Task: estimate the MACE-MPA-0 (machine-learned potential) result for Ba2ZrTaO6 in Fm-3m.
Answer: transverse elastic wave velocity in the polycrystal 3.222 km s⁻¹ and Debye temperature (elastic) 435.8 K

Task: estimate the PET-OMAD-S (machine-learned potential) result for CsKRb2Ca4As4 in I4mm.
Answer: transverse elastic wave velocity in the polycrystal 1.794 km s⁻¹ and Debye temperature (elastic) 183.8 K

Task: estimate the MACE-MPA-0 (machine-learned potential) result for Pd20ZnCd3 in I4/mmm.
Answer: transverse elastic wave velocity in the polycrystal 2.015 km s⁻¹ and Debye temperature (elastic) 268.5 K

Task: estimate the PBEsol result for orthorhombic YInO3.
Answer: transverse elastic wave velocity in the polycrystal 2.981 km s⁻¹ and Debye temperature (elastic) 425.4 K

Task: estimate the PET-OMat-S (machine-learned potential) result for Cd3Zn3TeS3Se2 in Cm.
Answer: transverse elastic wave velocity in the polycrystal 2.051 km s⁻¹ and Debye temperature (elastic) 231.6 K

Task: estimate the EAM (force field) result for CuAg5Al9 in C2 (remark: doubtful: it relaxed to a cell whose proportions differ from the given one's by over 8%).
Answer: transverse elastic wave velocity in the polycrystal 2.397 km s⁻¹ and Debye temperature (elastic) 316.4 K

Task: estimate the PBEsol result for FePt4Zn in P4/mmm.
Answer: transverse elastic wave velocity in the polycrystal 2.239 km s⁻¹ and Debye temperature (elastic) 309.5 K

Task: estimate the PET-OMAD-S (machine-learned potential) result for WPd2Pt6 in Immm.
Answer: transverse elastic wave velocity in the polycrystal 2.088 km s⁻¹ and Debye temperature (elastic) 284.1 K